{"formula": "an N vacancy near the interface of SiO2 on the polar faces of GaN", "case": "0.7 Å into the GaN from interface 2, the N face, (000-1), of GaN against SiO2, total charge +2, reaction: H in the N vacancy → the vacancy + H on a nearby anion", "xc": "DFT-r2SCAN", "remark": "one path at one site in one model; may include a change elsewhere in the stack; only H's modes are counted; not checked against measurements", "ZPE(TS) − ZPE(initial state), H isotope [eV]": -0.059, "ZPE correction to Ea,fwd with D in place of H [eV]": -0.042, "ZPE(transition state) − ZPE(final state) for hydrogen [eV]": -0.161, "ZPVE correction to the reverse reaction barrier with D [eV]": -0.114, "zero-point vibrational energy (ZPVE) correction to the energy of reaction, with H [eV]": 0.102, "ΔZPE of reaction for D [eV]": 0.072}
{"formula": "bixbyite scandium sesquioxide", "case": "F–Al complex (F_O–Al_Sc), charge +1, C1 symmetry, atom: the defect's Al, with 5 O and 1 F as neighbours", "xc": "RPBE at r²SCAN's lattice", "Einstein frequency along the stiffest axis (all other atoms fixed) [cm⁻¹]": 407}
{"formula": "bare CoSi2(111), ending in a Si-Co-Si trilayer", "case": "C atom (in CH3; bonded to 3 H, and to Si of the surface) of reacted InMe3 (split into CH3In (on Co and Si), CH3 (on Co and Si) and CH3 (on Si)), coverage 0.91 per nm²", "xc": "PBEsol ΔSCF on r²SCAN+rVV10 geometries", "remark": "its lab check passed, but had no case like this; other products may be lower", "EB(C 1s) (EF = 0, calibrated to one experimental line) [eV]": 283.54}
{"formula": "short-circuited Ru(0001)/Pca2_1-Hf0.5Zr0.5O2(111)/Ru(0001) heterostructure", "case": "6 cation planes thick, ordered alloy, hcp Ru strained to fit the film, abrupt single-domain model, polarization counted from cubic fluorite, with Nb in place of the metal of the electrode's first plane at its top interface, at the bottom electrode", "xc": "TASK on r²SCAN+rVV10 geometries", "remark": "the same calculation in r2SCAN+rVV10 missed its lab check; includes any change in the interface's bonding", "ferroelectric modulation of the electron barrier height (polarisation away from minus towards the electrode) [eV]": -0.26}
{"formula": "Nb4N3", "sg": "I4/mmm, #139", "case": "B_i migration, path involves N kick-out, forming B_N", "xc": "r²SCAN+rVV10 on rescaled r²SCAN geometries", "remark": "not checked against measurements; a lower path may have been missed", "activation barrier for 3D migration neglecting zero-point vibrational energy [eV]": 4.73, "energy barrier to diffusion in 3D with zero-point vibrational energy from r2SCAN [eV]": 4.69}
{"formula": "a-InGaO (In:Ga = 3:1)", "case": "O atom (bonded to 4 In at 2.06 to 2.23 Å), defect-free, melt-quenched sample 8", "xc": "DFT-r2SCAN", "remark": "such values missed their lab check; a learned potential made the glass", "C_Q(¹⁷O) [MHz]": 2.49, "ηQ": 0.36}
{"formula": "wurtzite gallium mononitride", "sg": "P63mc, #186", "case": "vacancy–S complex (V_Ga–S_N), spin magnetic moments of 2 and 1 μB in charge states 0 and -1, respectively", "xc": "DD-r²SCAN", "remark": "such values missed their lab check", "photon energy of vertical emission on electron capture at charge 0, if radiative [eV]": 1.22, "Franck-Condon photoionization energy for electron release from charge -1 [eV]": 2.50, "Eem^vert (h⁺ capture, initial q = -1) [eV]": 1.19, "vertical photoionization energy for hole emission from charge state 0 [eV]": 2.48}
{"formula": "tetragonal (P42/nmc) Hf0.5Zr0.5O2 with La on 6.25% of the cation sites and Ta on 6.25% of the cation sites", "case": "clamped to the polar phase's (001) plane at +2% biaxial strain, in its own lowest orientation, one quasi-random Hf14Zr14La2Ta2O64 cell", "xc": "HSE06 on r²SCAN+rVV10 geometries", "remark": "not checked against measurements; the tetragonal cell is distorted, and is tetragonal only on average", "highest occupied state relative to that of the polar Pca2_1 film (anion alignment) [eV]": -0.02, "CBM position referenced to the CBM of the polar Pca21 film, using anion alignment [eV]": 0.31}
{"formula": "amorphous 1:1:2 indium-gallium-zinc oxide", "case": "O atom (bonded to 1 In and 2 Zn; 2.48 Å from the defect) at an O vacancy (charge +2; the missing O was bonded to 2 In and 2 Zn; nearest metals Zn at 2.3 Å, In at 2.3 Å, In at 2.4 Å, Zn at 2.9 Å and Zn at 3.2 Å)", "xc": "HSE06 on r²SCAN geometries", "remark": "such values missed their lab check; a learned potential made the glass; includes a lasting rearrangement of the glass", "C_Q(¹⁷O) [MHz]": -4.52}
{"formula": "polar orthorhombic (Pca21) Hf0.5Zr0.5O2 with Sc on 12.5% of the cation sites and compensating vacancies on 3.12% of the O sites", "case": "clamped to the polar phase's (001) plane at 0% biaxial strain, in its own lowest orientation, one quasi-random Hf14Zr14Sc4O62 cell", "xc": "r²SCAN+rVV10", "remark": "not checked against measurements", "energy above the polar Pca2_1 film [meV per formula unit]": 0.0}
{"formula": "initially bare Mo(110), then modified (added H: 7.2 per nm²)", "case": "recoil ejection of Mo from the surface, kick along the outward normal to the Mo atom, which has 10 Mo-Mo and 2 Mo-H bonds to the surface and lies 1.11 Å below the highest atom, 0.84 nm² cell at 0 K, one trajectory after a recoil of 8.211 eV", "xc": "r²SCAN molecular dynamics", "backward pull on the Mo atom 13.99 fs into the trajectory [eV/Å]": 2.81, "backward pull on the Mo atom 27.19 fs into the trajectory [eV/Å]": 2.27, "backward pull on the Mo atom 42.59 fs into the trajectory [eV/Å]": 2.52, "backward pull on the Mo atom 60.19 fs into the trajectory [eV/Å]": 2.53, "backward pull on the Mo atom 79.99 fs into the trajectory [eV/Å]": 2.23, "backward pull on the Mo atom 106.39 fs into the trajectory [eV/Å]": 1.51}
{"formula": "W on Hf's site near the interface of amorphous HfO2 on monolayer WS2", "case": "2.2 Å into the amorphous HfO2 from interface 1, at a site bonded to 7 O", "xc": "HSE06+D3(BJ)", "remark": "one site in one model; a metastable level; the defect moves or rebonds away from this site; this method missed its lab check; includes rebonding", "optical (-1 → 0) transition level above the monolayer WS2 VBM [eV]": 0.49, "Franck-Condon shift in the final state of the -1 → 0 charge transition [eV]": 1.47, "mass-weighted atomic displacement on charge capture or emission, ΔQ (0/-1) [amu^½ Å]": 8.5}
{"formula": "a-InGaO (In:Ga = 1:2)", "case": "O atom (of a hydroxyl; neighbours Ga at 1.85 Å (which has 4 O), In at 2.35 Å (6 O), In at 2.49 Å (6 O); H at 1.013 Å; 1.01 Å from the defect) at interstitial H (charge +1; as a hydroxyl; nearest metals Ga at 2.4 Å, In at 2.8 Å, Ga at 2.8 Å, In at 3.0 Å and Ga at 3.1 Å), 1 eV broadening, energies calibrated against the measured ZnO peak", "xc": "LAK with a full core hole on r²SCAN geometries", "remark": "such values missed their lab check; a learned potential made the glass", "O K-edge XAS peak position (5th of 5 peaks) [eV]": 546.6}
{"formula": "gallium dangling bond back-bonded to three N atoms with an H atom added, near the interface of Si3N4 on the polar faces of Al0.25Ga0.75N", "case": "interface 1: metal-face Al0.25Ga0.75N(0001)/Si3N4, 0.6 Å into Al0.25Ga0.75N", "xc": "DFT-HSE06", "remark": "one site in one model; a lower structure may be missing; a form with H as a separate proton is probably lower; not checked against measurements", "detachment energy of hydrogen as a free atom, with the charge state staying at 0 [eV]": 3.48, "E_bind(H) (relative to the isolated atom, εF at the VBM of Al0.25Ga0.75N, positive if exothermic) [eV]": 0.59}
{"formula": "carbon-doped c-BN (F-43m) (C on 1.56% of B sites, 1.3×10²¹ C atoms per cm³)", "case": "regular array of uncharged dopant atoms, r2SCAN-optimized cell of the undoped host, site point group 3m", "xc": "DFT-r2SCAN", "remark": "not checked against measurements", "mean Δa/a0 (free cell) [%]": 0.054, "relative change in lattice parameter per unit dopant concentration [Å³]": 0.41, "computed strain-induced band-gap shift (dopant lattice strain only) [eV]": -0.002}
{"formula": "Al(CH3)Cp adsorbed on Al/Cu-terminated η2-CuAl(001) (axes b < c < a)", "xc": "rev-vdW-DF2", "net Bader charge of the adsorbate [e]": -1.22, "work-function difference between the surface with and without the adsorbate, one adsorbate per 1.23 nm² [eV]": -0.18, "highest harmonic wavenumber of the adsorbate [cm⁻¹]": 3062}